formula	symmetry	system	theory	remark	result	expt.
Mo2Ga2C	P63/mmc	Ni substituting for Ga, 1 in 16	r²SCAN	-	lattice constant a 3.038 Å; lattice constant c 17.97 Å; mean distance from the doped site to its 10 nearest neighbours 2.862 Å; change in volume per atom -0.406 %	-
Ni$_2$Ir$_3$La	P6/mmm	-	r²SCAN	-	lattice constant a 5.275 Å; lattice constant c 4.035 Å	-
wurtzite-stannite HgCu$_2$SiSe$_4$	-	germanium replacing silicon, sublattice concentration 1/4	r²SCAN	-	lattice constant a 8.063 Å; lattice constant b 6.830 Å; lattice constant c 6.603 Å; mean distance from the doped site to its 4 nearest neighbours 2.398 Å; change in volume per atom 0.751 %	-
Ti$_8$CN$_4$	R-3m	-	GGA-PBEsol	-	lattice constant a 5.946 Å; lattice constant c 14.55 Å	-
Ga5As4Sb	Cm	Pb substituting for Ga (site 2 of 5), 1 in 15	r²SCAN	-	lattice constant a 7.160 Å; lattice constant b 4.133 Å; mean distance from the doped site to its 4 nearest neighbours 2.746 Å; change in volume per atom 3.176 %	-
Ga$_6$CoLa	P4/mmm	-	r²SCAN	-	lattice constant a 4.226 Å; lattice constant c 8.017 Å	-
Sr2HfCoO6	I4/mmm	C substituting for O, 1 in 18	GGA-PBEsol	-	lattice constant a 5.542 Å; lattice constant c 7.846 Å; mean distance from the doped site to its 2 nearest neighbours 1.978 Å; change in volume per atom 1.786 %	-
Bi$_4$MgO$_8$	P-1	fluorine replacing oxygen (next to 3 Bi), F doping level: 12.5%	r²SCAN	-	lattice constant a 6.364 Å; lattice constant b 6.317 Å; lattice constant c 6.503 Å; mean distance from the doped site to its 3 nearest neighbours 2.474 Å; change in volume per atom 2.277 %	-
Ni$_2$ScGe$_3$	Fmmm	-	r²SCAN	-	lattice constant a 5.572 Å; lattice constant b 5.573 Å; lattice constant c 23.91 Å	-
Pd$_3$RhCa$_2$Ge$_4$	P-4m2	lithium replacing palladium (5-fold site), Li doping level: 16.7%	r²SCAN	doubtful: the k-mesh, or the interpolation on it, may be too coarse	lattice constant a 4.156 Å; lattice constant c 10.63 Å	-
SnGe$_2$Si$_4$	Imm2	-	r²SCAN	-	lattice constant a 4.000 Å; lattice constant b 4.005 Å; lattice constant c 39.77 Å	-
Sn$_2$CaSb$_2$	P2$_1$/m	-	GGA-PBEsol	doubtful: the k-mesh, or the interpolation on it, may be too coarse	lattice constant a 4.585 Å; lattice constant b 4.490 Å; lattice constant c 13.27 Å	-
SnGe$_2$Te$_3$	P3m1	antimony replacing tellurium (site 3 of 3), Sb doping level: 16.7%	r²SCAN+rVV10	-	lattice constant a 4.203 Å; lattice constant c 11.03 Å; mean distance from the doped site to its 3 nearest neighbours 2.753 Å; change in volume per atom -2.988 %	-
Cd$_4$S$_3$Te	Pm	indium replacing cadmium (site 2 of 4), sublattice concentration 1/16	r²SCAN	-	lattice constant a 6.985 Å; lattice constant b 4.300 Å; lattice constant c 7.438 Å; mean distance from the doped site to its 4 nearest neighbours 2.599 Å; change in volume per atom 1.101 %	-
BiSn$_2$Cu$_3$	P6$_3$/mmc	-	r²SCAN	-	lattice constant a 4.224 Å; lattice constant c 15.19 Å	-
Zr$_2$Al$_4$C$_5$	C2/m	-	r²SCAN	-	lattice constant a 5.788 Å; lattice constant b 3.342 Å; lattice constant c 13.80 Å	-
Nb3Mo5	Im-3m	-	r²SCAN	-	lattice constant a 6.407 Å	-
Pt$_3$MnLa$_2$As$_4$	P-4m2	-	r²SCAN	not the ground state	lattice constant a 4.448 Å; lattice constant c 10.06 Å	-
La5P4Sb	C2/m	-	r²SCAN	-	lattice constant a 14.47 Å; lattice constant b 4.353 Å; lattice constant c 10.71 Å; density 5.319 g/cm³; mean distance to the nearest neighbour 3.026 Å; β of the conventional cell 119.5 °	-
Al$_5$GaAs$_4$Sb$_2$	P2	beryllium replacing aluminum (site 1 of 3), sublattice concentration 1/10	r²SCAN	-	lattice constant a 5.769 Å; lattice constant b 5.833 Å; lattice constant c 9.135 Å; mean distance from the doped site to its 4 nearest neighbours 2.359 Å; change in volume per atom -2.175 %	-
Cu$_2$Nb	P6/mmm	-	r²SCAN	-	lattice constant a 4.264 Å; lattice constant c 2.579 Å; density 8.996 g/cm³; mean distance to the nearest neighbour 2.501 Å; shortest distance between two atoms 2.462 Å	-
GaAu$_2$Sr	P6$_3$/mmc	platinum replacing gold, sublattice concentration 1/16	r²SCAN	-	lattice constant a 4.511 Å; lattice constant c 10.66 Å; mean distance from the doped site to its 10 nearest neighbours 2.942 Å; change in volume per atom -0.320 %	-
Rb$_2$TeO$_2$F$_4$	C2/m	-	HSE	-	lattice constant a 10.62 Å; lattice constant b 6.025 Å; lattice constant c 4.996 Å; density 4.226 g/cm³; mean distance to the nearest neighbour 2.140 Å; β of the conventional cell 92.56 °	-
In2VO5	Cmcm	-	r²SCAN	-	lattice constant a 3.789 Å; lattice constant b 10.73 Å; lattice constant c 10.34 Å; density 5.696 g/cm³; mean distance to the nearest neighbour 1.956 Å; shortest distance between two atoms 1.828 Å	In2VO5 (Pnma): density 6.52 g/cm³ (single crystal, measured density)